DFT results

Compound & Symmetry & Method & Bulk modulus [GPa] \\
\hline
BiTa$_7$O$_{19}$ & P$\bar{6}$c2 & r²SCAN & 200 \\